{"formula": "Ga7AlAs8", "sg": "F-43m", "case": "Cl on As's site, an ordered alloy, on the 16e site with 4 Ga neighbours at a mean 2.46 Å", "xc": "DFT-r2SCAN", "nearest-neighbour distance dNN of Cl (neighbour: Ga), charge +2 [Å]": 2.66, "off-centre displacement of the Cl atom at charge +2 [Å]": 0.05, "nearest-neighbour distance dNN of Cl (neighbour: Ga), charge 0 [Å]": 2.41, "off-centre displacement of the Cl atom at charge 0 [Å]": 0.96}